clean Si(001)-2×1, with one Ge atom just under the site, reaction PH3(g) → PH2* + H* (dissociative adsorption) at the two atoms of one dimer (bare Si and bare Si), 2.36 nm² cell; r2SCAN+rVV10; r(P-Si), bond formed, in the product geometry: 2.27 angstrom; r(H-Si), bond formed, in the product geometry: 1.49 angstrom